{"compound": "Al₂GaN₃", "space_group": "Cmc2₁", "system": "under +4.5% shear between [010] and [100]", "method": "PBEsol", "harmonic mean of the directional hole effective masses [m₀]": 0.744, "strain energy per atom [meV per atom]": 7.982, "shearing stress (τ) [GPa]": 5.261}
{"compound": "Sn₃Ge₃Se₃TeS₂", "space_group": "Amm2", "system": "1 GPa", "method": "PBEsol", "average volume per atom [A^3/atom]": 23.6}